Simulation summary

- hexagonal Ca6Pd2Ge (P-62m): r²SCAN+SOC density of electronic states g(E) within roughly 0.2 eV on either side of the Fermi level 0.593 states/eV per atom